DFT results

| crystal | symmetry | system | theory | remark | result |
|---|---|---|---|---|---|
| clean Si₀.₅Ge₀.₅(100)-p(2×2) with buckled dimers | - | Cl atom (bonded to Ge of the surface) of reacted ClF3 (split into Cl (on Ge) and 3 × F (on Si)), coverage 0.82 per nm² | r2SCAN on r2SCAN+rVV10 geometries | one random arrangement of the alloy; other products may be lower | Bader charge of Cl (ground state) -0.53 e; Bader charge of Cl (with the core hole, counting its charge) 0.10 e; adsorbate's gain of Bader electrons with the core hole (which overstates the charge transfer) 0.36 |
| silicon (100) surface (2×1) whose dimers each carry one hydrogen atom and one OH group, with all the groups on the same side of the row | - | Cl atom (in Cl2Si; bonded to Si; one of 2 alike) of reacted SiCl2 (turned into Cl2HOSi (with OH from the slab, on Si)), coverage 0.85 per nm² | r2SCAN on r2SCAN+rVV10 geometries | the surface is metastable, as it has a lower form; other products may be lower | Bader charge of Cl (ground state) -0.76 e; Bader charge of Cl (with the core hole, counting its charge) 0.01 e; adsorbate's gain of Bader electrons with the core hole (which overstates the charge transfer) 0.48; range of the initial-state Cl 2p3/2 shifts over the like atoms (highest less lowest) 0.27 eV |
| Ti₂CN | No. 141 | Cl at a vacancy trap on the Ti sublattice, Cl next to 5 Ti and 4 C and 5 N, host C displaced off the lattice sites | r2SCAN | - | Bader charge of Cl -0.79 e; Bader volume of Cl 16.3 Å³ |
| hydroxylated monoclinic ZrO2(-111), with 4.5 bridging OH per nm² | - | Cl atom (bonded to 2 F, and to O of the surface) of intact adsorbed ClF3, coverage 0.75 per nm² | r2SCAN on r2SCAN+rVV10 geometries | at best metastable, as a reacted form is lower; less sure, as electrons probably drifted into a level that the hole pulls down | Bader charge of Cl (with the core hole, counting its charge) 1.04 e; adsorbate's gain of Bader electrons with the core hole (which overstates the charge transfer) 0.65 |